DFT results

Si on C's site near the interface of SiO2 on 4H-SiC(1-100), 0.2 Å into the amorphous SiO2 from interface 2, at a site bonded to 1 O + 3 Si
functional: DFT-HSE06
remark: one site in one model; this method missed its lab check
isotropic HFCC (29Si) of the atom with the largest spin population, charge state -1: -489.8 MHz

silicon monovacancy near the interface of Si$_2$N$_2$O with the (001) face of silicon, 0.9 Å on the Si side of interface 1, site with 2 N and 2 Si bonded neighbours
functional: DFT-HSE06
remark: one site in one model; the carrier is trapped on other atoms nearby; its rebonding leaves an atom further out short of a bond; this method missed its lab check
isotropic HFCC (29Si) of the atom with the largest spin population, charge state -1: -411.2 MHz

N_Si near the SiO$_2$/Si(001) interface, 1.5 Å on the Si side of interface 2, site with 2 O and 2 Si bonded neighbours
functional: DFT-HSE06
remark: one site in one model; its rebonding leaves an atom further out short of a bond; this method missed its lab check
isotropic HFCC (29Si) of the atom with the largest spin population, charge state 0: -195.9 MHz